Formula; Space group; Method; Result
monoclinic La₃Mg₂Ag₄; C2/m; DFT (r2SCAN); N(EF) 0.60 per eV per atom
monoclinic FeNiAs₄; P2/m; DFT (r2SCAN); magnetization M 0.00 Bohr magnetons per atom
Hf3Ti4; P63/m; DFT (r2SCAN); formation energy 0.04 eV/atom
C24H28B2CaN16O2; P-1; hybrid DFT (HSE06); "calculated Eg^dir 5.54 eV; calculated SOC-corrected band gap 5.47 eV"
trigonal Tl₂TcF₆; P3̄m1; DFT (r2SCAN); "Tc–F nearest-neighbor distance 1.95 angstrom; Tl–F nearest-neighbor distance 2.90 angstrom"
cubic TaWMoMn; F4̄3m; DFT (r2SCAN); cell volume per atom 14.9 A^3/atom
monoclinic Fe₂Ni₃Ir; P2₁/m; DFT (r2SCAN); "worst-axis ρ0λ 16.6 ×10⁻¹⁶ Ω m²; transport spin polarisation 54 %"
Ca2CrO4(IO3)2·H2O; P21/c; DFT (r2SCAN); "average Bader volume of Ca 11.8 Å^3; average Bader volume of Cr 7.2 Å^3; average Bader volume of H 1.8 Å^3; average Bader volume of I 17.5 Å^3; average Bader volume of O 16.0 Å^3"